Computed values

TaNbMoMn (P4mm), (110) surface, 11.0 Å film
functional: DFT-r2SCAN
calculated band gap: 0.00 eV